DFT results

* rubidium niobate (space group P4mm): HSE theoretical band gap 2.9 eV
* stannane (space group Fd-3m): rev-vdW-DF2 theoretical band gap 0.0 eV
* lead fluoride (space group P-62m): HSE theoretical band gap 4.4 eV; vs expt.: PbF2 (phase not stated): band gap 5.8 eV (300 K)
* silver metavanadate (space group Pbcm): GGA-PBE theoretical band gap 1.6 eV